Simulation summary

Q: What does DFT (LDA) give for Ag3CdHg2P3S12 (C2) (remark: doubtful: it includes the strain energy of another functional's geometry)?
A: The enthalpy of mixing ΔH_mix from the I4̄ end members AgHgPS₄ and AgCdPS₄ is -0.191 meV atom⁻¹.

Task: estimate the hybrid DFT (HSE06) result for Cr₂O₆Re (P4₂/mnm) (remark: doubtful: it includes the strain energy of another functional's geometry).
Answer: E_f -1.97 eV atom⁻¹

Task: estimate the DFT (LDA) result for the AlZn₃Zr₄(110) surface (P4/mmm) (10.8 Å thin film).
Answer: average DOS within approximately ±0.2 eV of the Fermi level 1.039 states/eV per atom

Q: What does DFT (LDA) give for RuRh4 (C2/m)?
A: The atomic volume is 13.3 Å^3/atom.

Q: What does HISS+SOC give for the (001) surface of IrInO4 (P2/c) (5.3 Å film) (remark: doubtful)?
A: The calculated minimum direct energy gap is 2.288 eV.

Task: estimate the DFT (r2SCAN) result for the (010) surface of V3W3Mo (P-1) (12.6 Å film).
Answer: average nearest-neighbour interatomic distance 2.554 angstrom, slab thickness d between the centres of the outermost atoms 11.76 angstrom and minimum nearest-neighbour distance 2.416 angstrom

Q: What does TM give for the AgCu₂Pd₃(101̄0) surface (P3̄m1) (9.4 Å thin film)?
A: The average DOS within approximately ±0.2 eV of the Fermi level is 0.602 states/eV per atom.

Q: What does DFT-PBEsol give for CHf₄N₂ (P1)?
A: The average DOS within approximately ±0.4 eV of the Fermi level is 0.287 states/eV per atom.

Task: estimate the DFT (r2SCAN) result for Co substituting for Rh in Mn3Rh2Se8 (C2/m) (1 in 4) (remark: not the ground state).
Answer: average DOS within approximately ±0.4 eV of the Fermi level 0.245 states/eV per atom, spin polarization around the Fermi energy 58.69 %, total magnetic moment per cell 22 μB and maximum local spin moment 4.450 μB

Q: What does WC give for AgBaMg (Pnma)?
A: The average DOS within approximately ±0.4 eV of the Fermi level is 0.683 states/eV per atom.

Q: What does vdW-DF give for the B₂IrPt₂(100) surface (C2/m) (12.1 Å thin film)?
A: The average DOS within approximately ±0.2 eV of the Fermi level is 0.444 states/eV per atom.

Q: What does DFT-PBEsol give for Co (P6/mmm)?
A: The net spin moment is 1.62 μ_B/atom.
In the lab, Co (hcp, P63/mmc) shows a saturation moment per atom of 1.7 μB.